Computed values

[vdW-DF3-opt2] SbTeSe [P-1]: volume per atom = 29.9 Å³/atom
[HSE06] Fe₃Ni₃Zn₂C₂ [Fmmm]: volume per atom = 11.1 Å³/atom
[MACE-MPA-0 (machine-learned potential)] ordered Pt₅Si₀.₅Ge₀.₅ [P1̄]: enthalpy of formation = -0.24 eV/atom
[PBEsol+DMFT] Ru₂RhAl₃ [Cmmm]: long-time d-shell moment in the paramagnet (maximum over sites) = 0.116 μ_B, maximum short-time (τ = 0) d-shell moment = 1.377 μ_B, quasi-particle mass in units of the bare band mass = 1.166
[r2SCAN] Al3Sn [Pm-3m]: electronic DOS in a window of about ±0.2 eV centered on the Fermi energy = 0.400 states/eV per atom, directionally averaged bare plasma frequency = 11.80 eV, product of resistivity and electron mean free path, averaged over directions = 5.662 10⁻¹⁶ Ω m²
[PBEsol] CuAuSn [F-43m]: electronic DOS in a window of about ±0.2 eV centered on the Fermi energy = 0.337 states/eV per atom, average vF = 12.14 10⁵ m/s, G_Hill = 18.76 GPa, modulus of elasticity (Hill average) = 53.13 GPa, single-crystal elastic constant C11 = 127.9 GPa, single-crystal elastic constant C12 = 93.84 GPa
[PET-OMAD-S (machine-learned potential)] ordered Mg₀.₅Zn₀.₅Se₀.₅Te₀.₅ [Cc]: wavenumber of the lowest-lying optical phonon at the Brillouin zone centre (negative if imaginary) = 55.92 1/cm
[r2SCAN] WVN [C2/m]: intrinsic resistivity at 300 K = 50.7 uOhm cm